First-principles data

amorphous Al2O3 with 7.2 OH per nm², reaction MoOCl4 → MoOCl3* + Cl*, 1.11 nm² cell | HSE06-D3(BJ)//r²SCAN+rVV10 (remark: not checked against measurements; one patch of a glass that a learned potential made; the slab has a lower form) | energy of the adsorbed products relative to the separated reactants -1.43 eV
cleavage of adsorbed SiN(C(CH3)(NCH3))(CH3) into surface-bound N,N'-dimethylacetamidinate and Si* on the (10-11) face of ruthenium, Me-amd: N,N'-dimethylacetamidinate | optB88-vdW//rev-vdW-DF2 (remark: not checked against measurements) | ΔE_rxn (species adsorbed separately) -0.38 eV
the reaction Al(CH3CH(CH2)CH3)Cl2* → AlCl2* + CH3CH(CH2)CH3* on Al/Sc-terminated Al3Sc(111) | RPBE//rev-vdW-DF2 (remark: this method puts whole depositions too far uphill) | ΔE_rxn (species adsorbed separately) 0.23 eV
H-passivated Si0.5Ge0.5(001)-2×1, except at the reaction site, pseudomorphic to Si with −2.0% in-plane strain, reaction Cl* + H* → HCl(g) (recombinative desorption) at the two atoms of one dimer (Ge-Cl and Ge-H), cell cross-section 2.36 nm² parallel to the surface | HSE06-D3(BJ)//r²SCAN+rVV10 (remark: not checked against measurements; one random arrangement of the alloy) | reaction energy ΔEr to the isolated products 2.08 eV | pre-desorption reaction energy (to adsorbed products) 1.77 eV | product desorption energy 0.31 eV
amorphous SiO2 with 4.1 OH per nm², reaction O-H* + InCp → O-In* + CpH (InCp = (cyclopentadienyl)indium), 1.45 nm² cell | ωB97M-V//r²SCAN+rVV10 (remark: not checked against measurements; one patch of a glass that a learned potential made; the slab has a lower form) | energy of the adsorbed products relative to the separated reactants -0.69 eV | reaction energy including product desorption, relative to the separated reactants -0.08 eV | by-product desorption energy 0.61 eV
CH3N(C)CHC* fragmentation step giving CH3NC* + CHC* on an Ni(111) slab | rev-vdW-DF2 (remark: not checked against measurements) | ΔE_rxn (species adsorbed separately) 0.00 eV
(100) silicon with a 2×1 dimer reconstruction and every dimer atom singly F-terminated, etch step F2(g) → F (on a further Si) + F (on the site's neighbour Si), with the surface's As-Si and Si-Si parted (the first reaction of F2 near the Si-Si back bond of (*Si)2(*SiF)SiF; doped with As; As in place of a subsurface Si, two bonds from the site), computational cell spanning 1.18 nm² in the surface plane | rev-vdW-DF2//r²SCAN+rVV10 (remark: not checked against measurements; a state is metallic, and so sensitive to the k-mesh; for very heavy doping, and the dopant's effect is uncertain by about 0.1 eV) | ΔE (separated reactants → product) -7.06 eV
reaction SiH4* + Br* → SiH3* + HBr* on Si-terminated C54-TiSi2(111) precovered with 8.8 Br per nm², 1.36 nm² of surface per periodic cell | rev-vdW-DF2 (remark: not checked against measurements; the surface itself rearranges; the layer rearranges into a lower form than its reference; an adsorbed state may be short-lived; the layer has a lower arrangement that the search missed; the search may have missed a lower arrangement of the layer; may include a further rebuilding of the surface; the layer is metastable) | ΔE_rxn (species adsorbed separately) 1.36 eV
the reaction CNH* → CN* + H* on Ru/Si-terminated CsCl-type RuSi(110) | optB88-vdW//rev-vdW-DF2 (remark: not checked against measurements) | ΔE_rxn (species adsorbed separately) 0.45 eV
cyclo[C(O)CCHCHCHCHCHCH](ads) + O(ads) → cyclo[C(O)CCCHCHCHCHCH](ads) + OH(ads) on Cu(111) | optB88-vdW//rev-vdW-DF2 (remark: not checked against measurements) | ΔE_rxn (species adsorbed separately) 0.19 eV
CH3C(CH2)(CH3)NH2* + O* → CH3C(CH)(CH3)NH2* + OH* on Mo(110) | r²SCAN+rVV10//rev-vdW-DF2 (remark: not checked against measurements) | ΔE_rxn (species adsorbed separately) 0.46 eV
elementary step CH3OH* → CH3* + OH* on RhAl(110) with mixed Al/Rh termination | optB88-vdW//rev-vdW-DF2 (remark: not checked against measurements) | ΔE_rxn (species adsorbed separately) -0.58 eV
W(110) with 0.9 F/nm² on the terrace, etch step *WO + *F → WOF(g) (the W is an adatom, and takes F from the terrace), simulation cell with a 1.13 nm² cross-section parallel to the surface | RPBE//r²SCAN+rVV10 (remark: not checked against measurements; the open-shell product is less sure) | overall reaction energy to the desorbed products 4.03 eV | E_des of the gaseous product 5.29 eV
SiCl2I(ads) → SiCl2(ads) + I(ads) on Si-terminated RhSi(011) (MnP type, axes b < a < c) | rev-vdW-DF2 (remark: not checked against measurements) | ΔE_rxn (species adsorbed separately) -0.56 eV
the reaction Mo(CH3C(CH2)(CH3)N)* → Mo* + CH3C(CH2)(CH3)N* on Mo/Si-terminated tetragonal MoSi2(110) | rev-vdW-DF2 (remark: this method puts whole depositions too far uphill) | ΔE_rxn (species adsorbed separately) 0.15 eV
hydrogen abstraction from HCOOH* by hfac* yielding HCOO* and Hhfac* on the (111) face of rhodium, Hhfac: hexafluoroacetylacetone (enol), hfac: hexafluoroacetylacetonate | RPBE//rev-vdW-DF2 (remark: not checked against measurements) | ΔE_rxn (species adsorbed separately) -0.41 eV